compound	system	functional	remark	binding energy (positive if bound) relative to interstitial H 6.6 Å into the Si0.75Ge0.25 (Fermi level at the VBM of Si0.75Ge0.25) [eV]	binding energy (positive if bound) relative to interstitial H 6.6 Å into the Si0.75Ge0.25 (Fermi level at mid-gap of Si0.75Ge0.25) [eV]	binding energy (positive if bound) relative to interstitial H 6.6 Å into the Si0.75Ge0.25 (Fermi level at the CBM of Si0.75Ge0.25) [eV]
B on Si's site with added H near the interface of HfO2/SiO2 on Si0.75Ge0.25(001) strained to Si	0.0 Å into the Si0.75Ge0.25 from interface 1, the upper (001) face of Si0.75Ge0.25 against SiO2	r²SCAN	one site in one model; not checked against measurements	2.05	2.21	1.66